Calculated properties

According to HSE06 on r²SCAN geometries, an In atom (neighbours O at 2.07, 2.15 and 2.23 Å; nearest metal Zn at 3.19 Å; 2.91 Å from the defect) with the most spin in its sphere at an O vacancy holding one H (charge 0; as H on metal; the missing O was bonded to 2 In, 1 Ga and 1 Zn; nearest metals Zn at 2.0 Å, Ga at 2.2 Å, In at 2.6 Å, In at 2.9 Å and Ga at 3.2 Å) in InGaZnO4 in a low-density amorphous state at 4.75 g/cm³ (remark: not checked against measurements; a learned potential made the glass; this method's Ga and In couplings were 30 to 70% too small in two measured radicals; the isotropic part lacks core polarization; this form is never the stable one in HSE06) has a ¹¹⁵In Fermi contact hyperfine coupling of 7246 MHz, a principal ¹¹⁵In hyperfine coupling constant of least magnitude of 7153 MHz, an intermediate-magnitude principal value of the ¹¹⁵In hyperfine tensor of 7157 MHz and a ¹¹⁵In hyperfine interaction along the principal axis of strongest coupling of 7428 MHz.
At the r²SCAN level, MgPd5P [P4/mmm] shows a lattice parameter along the a axis of 3.9072 Å and a unit-cell parameter c of 6.9078 Å.
At the rev-vdW-DF2 level, the dissociation step *Ti(HI)(NH)I3 → *Ti(NH)I3 + *HI on the (100) facet of TiN terminated by both N and Ti (remark: this method puts whole depositions too far uphill) shows a reaction energy at infinite separation of the adsorbed species of -0.13 eV.
According to ωB97M-V/SMD//B3LYP-D4 with 12 explicit outer waters, [IrCl3(H2O)3]+ (solvent: water) (oct., spin mult. 2) has a net IAO charge on the outer-sphere waters of 0.62 e.
According to r²SCAN, LaZn2Al2 [I4/mmm] (structure optimized with r2SCAN) has an average Fermi velocity of 8.13 ×10⁵ m/s.
According to harmonic transition-state theory on rev-vdW-DF2, O elimination from cyclo[CH(O)CHCHCHCHCH]* to give C6H6* and O* on the (321) facet of Mo (remark: this method missed its lab check on barriers) has a base-10 logarithm of the forward reaction rate constant in s⁻¹ at 200 °C of 11.7, a base-10 logarithm of the forward reaction rate constant in s⁻¹ at 300 °C of 12.1, a base-10 logarithm of the forward reaction rate constant in s⁻¹ at 400 °C of 12.3 and a base-10 logarithm of the per-site reverse rate constant in s⁻¹ at 300 °C and unit coverages of -2.6.
At the ωB97M-V//r²SCAN+rVV10 level, the reaction [C4H9O3P]H* + Ru(EtCp)2 → [C4H9O3P]Ru(EtCp)* + EtCpH (Ru(EtCp)2 = bis(ethylcyclopentadienyl)ruthenium) at a full inhibitor layer of butylphosphonic acid (bound by BuPO3H2 + OH* → PC4H10O3* + H2O; 3.3 per nm²), less one molecule per cell, on OH-terminated amorphous HfO2 (6.7 OH nm⁻²) (surface cell area 1.19 nm²) (remark: not checked against measurements; one patch of a glass that a learned potential made) shows a reaction energy before product desorption, relative to the separated reactants of 0.63 eV and an overall reaction energy, separated reactants to separated products of 1.34 eV.
At the r²SCAN+rVV10//rev-vdW-DF2 level, the reaction Mo(CH3NCH2)* → Mo* + CH3NCH2* on Si-terminated hexagonal MoSi2(10-11) (remark: this method puts whole depositions too far uphill) shows a reaction energy at infinite separation of the adsorbed species of 0.38 eV.